Q: What does r²SCAN give for AlIr$_4$Mn$_3$ (space group #47)?
A: The partial DOS of Mn 3d states at E$_F$ per eV and Mn atom is 0.41, the partial DOS of Ir 5d states at E$_F$ per eV and Ir atom is 0.54 and the partial DOS of Al 3p states at E$_F$ per eV and Al atom is 0.044.

Task: estimate the r²SCAN result for In$_2$Pd$_4$GdCa (space group #187).
Answer: plasma frequency 4.65 eV, root-mean-square Fermi velocity 5.95 ×10⁵ m/s, ρλ 14.6 ×10⁻¹⁶ Ω m², minimum plasma frequency 3.59 eV, largest intraband plasma frequency 5.10 eV and product of resistivity and electron mean free path along the most favourable axis 12.4 ×10⁻¹⁶ Ω m²

Q: What does r²SCAN give for VLaB$_4$ (space group #191)?
A: The lightness (L*) is 83, the a* (CIELAB colour) is -2, the b* is 8 and the C* is 8.

Q: What does r²SCAN give for Hf$_2$PSe (space group #160)?
A: The formation energy from the elements is -1.3 eV atom⁻¹.